Simulation summary

Formula & Space group & System & Theory & Remark & Result \\
\hline
Au$_{2}$Cu$_{2}$SnIn & No. 107 & - & r2SCAN meta-GGA & - & density of states within about 0.2 eV of the Fermi energy 0.278 states/eV per atom \\
Sr$_{2}$Ca$_{2}$AsS$_{2}$Cl & No. 44 & - & DFT (PBEsol) & doubtful & average electron effective mass 0.39 m_0 \\
Pd$_{6}$GeSi$_{2}$ & No. 189 & - & SevenNet-0 (machine-learned potential) & doubtful: it relaxed to a cell whose proportions differ from the given one's by over 8% & K$_{0}$ 157 GPa \\
Hg$_{4}$ZnS$_{5}$ & No. 119 & [100] axis strained by +1%, remaining dimensions unchanged & PET-OMAD-S (machine-learned potential) & without LO-TO splitting & top zone-centre optical mode 277 cm^-1 \\
Nb$_{5}$Ni & No. 123 & - & DFT (PBEsol) & - & elastic modulus C$_{33}$ 270.3 GPa; elastic modulus C$_{44}$ 23.51 GPa; Voigt-Reuss-Hill Poisson ratio ν$_{VRH}$ 0.420; longitudinal wave speed c$_{L}$ in a polycrystal 5.127 km/s; isotropic aggregate V$_{S}$ 1.909 km/s; Debye temperature from elastic wave velocities 254.1 K \\
Sc2PtAg & P4/mmm & - & MACE-MPA-0 (machine-learned potential) & - & polycrystalline shear modulus in the Voigt-Reuss-Hill approximation 34.22 GPa; Hill-averaged Young's modulus 91.22 GPa; elastic modulus C$_{11}$ 121.3 GPa; elastic modulus C$_{12}$ 76.67 GPa; elastic modulus C$_{13}$ 73.99 GPa; elastic modulus C$_{33}$ 125.7 GPa \\
NiPd$_{2}$Zn & No. 225 & - & r2SCAN meta-GGA & - & mass per unit volume 10.45 g/cm^3; average nearest-neighbor distance 2.590 angstrom; lattice constant a 5.982 angstrom; mean Pd-site bond distance (CN = 8) 2.590 angstrom \\
Hf$_{2}$ZrGa$_{3}$ & No. 65 & +0.75% equibiaxial strain in (001) & HSE06 hybrid DFT & - & wavenumber of the lowest-lying optical phonon at the Brillouin zone centre (negative if imaginary) 112.0 cm^-1 \\